hcp cadmium in P6_3/mmc was studied in PBEsol (remark: doubtful: it relaxed to a cell whose proportions differ from the given one's by over 8%), where its basal-plane resistivity scaling figure of merit (ρ0λ) equals 11.57 10⁻¹⁶ Ω m² and its bulk resistivity × MFP, c direction equals 9.451 10⁻¹⁶ Ω m². GaAu2MgBa in I-4m2 was studied in PBEsol, where its basal-plane resistivity scaling figure of merit (ρ0λ) equals 12.22 10⁻¹⁶ Ω m², its bulk resistivity × MFP, c direction equals 24.92 10⁻¹⁶ Ω m², its Voigt-Reuss-Hill Poisson ratio ν_VRH equals 0.367, its polycrystalline longitudinal sound velocity equals 3.095 km/s, its polycrystalline shear wave velocity equals 1.420 km/s and its Debye temperature derived from elastic moduli equals 166.8 K. CaCo3B2 in P6/mmm was studied in PBEsol, where its basal-plane resistivity scaling figure of merit (ρ0λ) equals 23.81 10⁻¹⁶ Ω m², its bulk resistivity × MFP, c direction equals 13.09 10⁻¹⁶ Ω m², its Voigt-Reuss-Hill Poisson ratio ν_VRH equals 0.250, its polycrystalline longitudinal sound velocity equals 7.585 km/s, its polycrystalline shear wave velocity equals 4.381 km/s and its Debye temperature derived from elastic moduli equals 662.7 K. Within r²SCAN, yttrium monotelluride (YTe) in P4/nmm is found to have a basal-plane resistivity scaling figure of merit (ρ0λ) of 15.84 10⁻¹⁶ Ω m² and a bulk resistivity × MFP, c direction of 37.83 10⁻¹⁶ Ω m². AlCuCo in I4mm was studied in BEEF-vdW, where its basal-plane resistivity scaling figure of merit (ρ0λ) equals 12.15 10⁻¹⁶ Ω m² and its bulk resistivity × MFP, c direction equals 10.77 10⁻¹⁶ Ω m². ScRhPtIn in I-4m2 was studied in r²SCAN, where its basal-plane resistivity scaling figure of merit (ρ0λ) equals 48.76 10⁻¹⁶ Ω m² and its bulk resistivity × MFP, c direction equals 6.514 10⁻¹⁶ Ω m². W3Ta2Hf in P-3m1 was studied in PBEsol, where its basal-plane resistivity scaling figure of merit (ρ0λ) equals 6.349 10⁻¹⁶ Ω m², its bulk resistivity × MFP, c direction equals 7.455 10⁻¹⁶ Ω m², its Voigt-Reuss-Hill Poisson ratio ν_VRH equals 0.364, its polycrystalline longitudinal sound velocity equals 4.289 km/s, its polycrystalline shear wave velocity equals 1.981 km/s and its Debye temperature derived from elastic moduli equals 258.9 K. Within PBEsol, PdZnSrGe2 in I-4m2 is found to have a basal-plane resistivity scaling figure of merit (ρ0λ) of 16.52 10⁻¹⁶ Ω m², a bulk resistivity × MFP, c direction of 11.89 10⁻¹⁶ Ω m², a Voigt-Reuss-Hill Poisson ratio ν_VRH of 0.299, a polycrystalline longitudinal sound velocity of 4.301 km/s, a polycrystalline shear wave velocity of 2.303 km/s and a Debye temperature derived from elastic moduli of 285.4 K. AuPtTi2 in P4/mmm was studied in r²SCAN, where its basal-plane resistivity scaling figure of merit (ρ0λ) equals 6.392 10⁻¹⁶ Ω m² and its bulk resistivity × MFP, c direction equals 7.316 10⁻¹⁶ Ω m². Within r²SCAN, NaCl-type lanthanum monoxide (biaxially strained by +3% in the (001) plane) is found to have a basal-plane resistivity scaling figure of merit (ρ0λ) of 9.206 10⁻¹⁶ Ω m², a bulk resistivity × MFP, c direction of 8.649 10⁻¹⁶ Ω m², a total energy per atom referenced to zero strain of 24.71 meV atom⁻¹ and a mean in-plane stress σ∥ (positive = tensile) of 7.218 GPa. Within r²SCAN, CuPtW in P-6m2 is found to have a basal-plane resistivity scaling figure of merit (ρ0λ) of 15.63 10⁻¹⁶ Ω m² and a bulk resistivity × MFP, c direction of 7.281 10⁻¹⁶ Ω m². Within PBEsol, Lu3C2 in P-3m1 is found to have a basal-plane resistivity scaling figure of merit (ρ0λ) of 19.64 10⁻¹⁶ Ω m², a bulk resistivity × MFP, c direction of 65.89 10⁻¹⁶ Ω m², a Voigt-Reuss-Hill Poisson ratio ν_VRH of 0.258, a polycrystalline longitudinal sound velocity of 3.322 km/s, a polycrystalline shear wave velocity of 1.897 km/s and a Debye temperature derived from elastic moduli of 238.5 K. Within PBEsol, Rh2PdAl3 in P4/mmm (remark: doubtful) is found to have a basal-plane resistivity scaling figure of merit (ρ0λ) of 16.89 10⁻¹⁶ Ω m². fcc palladium (biaxially strained by -1.5% in the (111) plane) was studied in PBEsol, where its basal-plane resistivity scaling figure of merit (ρ0λ) equals 3.690 10⁻¹⁶ Ω m², its bulk resistivity × MFP, c direction equals 4.765 10⁻¹⁶ Ω m², its total energy per atom referenced to zero strain equals 6.290 meV atom⁻¹ and its mean in-plane stress σ∥ (positive = tensile) equals -4.985 GPa. Within PBEsol, divanadium carbide (V2C) in R-3m is found to have a basal-plane resistivity scaling figure of merit (ρ0λ) of 10.29 10⁻¹⁶ Ω m² and a bulk resistivity × MFP, c direction of 7.880 10⁻¹⁶ Ω m². Within PBEsol, RuCuCaGe2 in I-4m2 is found to have a basal-plane resistivity scaling figure of merit (ρ0λ) of 12.15 10⁻¹⁶ Ω m², a bulk resistivity × MFP, c direction of 19.36 10⁻¹⁶ Ω m², a Voigt-Reuss-Hill Poisson ratio ν_VRH of 0.308, a polycrystalline longitudinal sound velocity of 4.870 km/s, a polycrystalline shear wave velocity of 2.564 km/s and a Debye temperature derived from elastic moduli of 330.6 K. B1 hafnium nitride (ε_[111] = +0.8%, uniaxial) was studied in r²SCAN, where its basal-plane resistivity scaling figure of merit (ρ0λ) equals 6.734 10⁻¹⁶ Ω m², its bulk resistivity × MFP, c direction equals 6.516 10⁻¹⁶ Ω m², its total energy per atom referenced to zero strain equals 0.730 meV atom⁻¹ and its longitudinal stress in uniaxial tension (+) or compression (−) equals 2.523 GPa. Within r²SCAN, CdSc2Mg in P4/mmm (fixed MgSc2In cell) is found to have a basal-plane resistivity scaling figure of merit (ρ0λ) of 13.44 10⁻¹⁶ Ω m² and a bulk resistivity × MFP, c direction of 12.23 10⁻¹⁶ Ω m². Within PBEsol, TiLuN2 in R-3m (fixed YTiN2 cell) is found to have a basal-plane resistivity scaling figure of merit (ρ0λ) of 10.99 10⁻¹⁶ Ω m² and a bulk resistivity × MFP, c direction of 9.861 10⁻¹⁶ Ω m². Within PBEsol, BaCdCuAs2 in I-4m2 is found to have a basal-plane resistivity scaling figure of merit (ρ0λ) of 22.89 10⁻¹⁶ Ω m², a bulk resistivity × MFP, c direction of 16.71 10⁻¹⁶ Ω m², a Voigt-Reuss-Hill Poisson ratio ν_VRH of 0.324, a polycrystalline longitudinal sound velocity of 3.617 km/s, a polycrystalline shear wave velocity of 1.847 km/s and a Debye temperature derived from elastic moduli of 218.4 K. ScCaSb in P4/nmm was studied in PBEsol, where its basal-plane resistivity scaling figure of merit (ρ0λ) equals 21.60 10⁻¹⁶ Ω m², its bulk resistivity × MFP, c direction equals 29.07 10⁻¹⁶ Ω m², its Voigt-Reuss-Hill Poisson ratio ν_VRH equals 0.244, its polycrystalline longitudinal sound velocity equals 4.677 km/s, its polycrystalline shear wave velocity equals 2.721 km/s and its Debye temperature derived from elastic moduli equals 302.1 K. Within PBEsol, VTa4 in R-3m is found to have a basal-plane resistivity scaling figure of merit (ρ0λ) of 5.316 10⁻¹⁶ Ω m², a bulk resistivity × MFP, c direction of 5.071 10⁻¹⁶ Ω m², a Voigt-Reuss-Hill Poisson ratio ν_VRH of 0.362, a polycrystalline longitudinal sound velocity of 4.319 km/s, a polycrystalline shear wave velocity of 2.007 km/s and a Debye temperature derived from elastic moduli of 262.9 K. Within PBEsol, TiCuAl4 in P3m1 is found to have a basal-plane resistivity scaling figure of merit (ρ0λ) of 9.238 10⁻¹⁶ Ω m², a bulk resistivity × MFP, c direction of 11.59 10⁻¹⁶ Ω m², a Voigt-Reuss-Hill Poisson ratio ν_VRH of 0.342, a polycrystalline longitudinal sound velocity of 6.003 km/s, a polycrystalline shear wave velocity of 2.939 km/s and a Debye temperature derived from elastic moduli of 395.4 K. Ta3NbMo2 in P4/mmm was studied in PBEsol, where its basal-plane resistivity scaling figure of merit (ρ0λ) equals 5.387 10⁻¹⁶ Ω m², its bulk resistivity × MFP, c direction equals 8.521 10⁻¹⁶ Ω m², its Voigt-Reuss-Hill Poisson ratio ν_VRH equals 0.368, its polycrystalline longitudinal sound velocity equals 4.763 km/s, its polycrystalline shear wave velocity equals 2.175 km/s and its Debye temperature derived from elastic moduli equals 285.4 K.